bare Ru(0001), surface Ru atom (bonded to 9 Ru, and to Mo of the adsorbate; level with the adsorbate-free surface's top heavy atom) beside the adsorbed product of the step MoCl4* → MoCl3* + Cl* (earlier: MoCl5 dissociates at its bond to Cl), coverage 0.99 per nm² | r2SCAN+rVV10 (remark: the product may have lower forms) | smallest bonded Ru–Ru distance 2.60 angstrom | longest Ru–Ru bond 2.86 angstrom | bond length between surface Ru and adsorbate Mo 2.18 angstrom